| compound | case | method | remark | ¹⁸⁹Os anisotropic hyperfine parameter b (A∥ = a + 2b) [MHz] |
|---|---|---|---|---|
| rutile (titania) | Os(Ti) center, charge 0, spin 1, about D2h symmetry, nucleus: Os with 6 O at 1.95 to 2.01 Å, part of the defect and with the most spin | DD-PBE0 on HSE06 geometries | transition-metal guests' couplings missed their lab check; the orbital term is left out, and may be large; the isotropic part lacks core polarization | 38.4 |